With DFT-PBEsol, we obtain for the (11-20) surface of NaAgCdSe2 [P3m1] (4.3 Å film) an ionization energy of 4.7 eV.

Calculations on the (010) surface of MgSiPAs [Cc] (16.5 Å film) with DFT (r2SCAN) yield an ionization energy of 5.5 eV.

With DFT-PBEsol, we obtain for PbBrI(110) surface [Pnma] (10.0 Å thick film) an ionization energy of 6.0 eV.

Calculations on an ultrathin sheet of Th2S2SeH2 [R-3m] (3L) with HSE06+D3(BJ) yield an ionization energy of 7.8 eV.

With hybrid DFT (HSE06), we obtain for Cd3SSeTe(10-10) surface [P63mc] (11.3 Å thick film) an ionization energy of 5.7 eV.

Calculations on RbLiCdS2(010) surface [C2/m] (6.3 Å thick film) with DFT (r2SCAN) yield an ionization energy of 4.5 eV.

With hybrid DFT (HSE06), we obtain for a slab cut parallel to the (10-10) plane of MgCd3Zn2S6 (thickness ≈ 12 Å, indexed as {11-20} in the underlying hexagonal cell) an ionization energy of 6.9 eV.

Calculations on a slab cut parallel to the (001) plane of MgZrN2 (thickness ≈ 11 Å, indexed as {11-20} in the underlying hexagonal cell, Ca substituted for the outermost Mg) with DFT (r2SCAN) yield an ionization energy of 3.1 eV.

With rVV10, we obtain for a sheet of ZrSnSe4 [Imm2] (1 layer) (remark: doubtful) an ionization energy of 5.7 eV.

With DFT (r2SCAN), we obtain for the (010) surface of MgAgInSe3 [Cm] (8.5 Å film) an ionization energy of 6.0 eV.

Calculations on ordered CdS0.5Te0.5(100) surface [Pmn21] (13.1 Å thick film) with DFT-PBEsol yield an ionization energy of 5.6 eV.

With DFT (LDA), we obtain for RbSrSb(100) surface [P4/nmm] (14.0 Å thick film) an ionization energy of 3.5 eV.

With hybrid DFT (HSE06), we obtain for a sheet of CoAlCl6 [C2] (1 layer) an ionization energy of 8.6 eV.

With HSE03, we obtain for the (110) surface of BeCdO2 [I-42d] (6.5 Å film) an ionization energy of 6.5 eV.

Calculations on a slab cut parallel to the (11-20) plane of Y2CF2 (thickness ≈ 7 Å, indices referred to the ordered cell, Sc substituted for the outermost Y) with DFT-PBEsol yield an ionization energy of 4.0 eV.

Calculations on BaGaTaO5(010) surface [C2/c] (9.4 Å thick film) with DFT-PBEsol yield an ionization energy of 5.2 eV.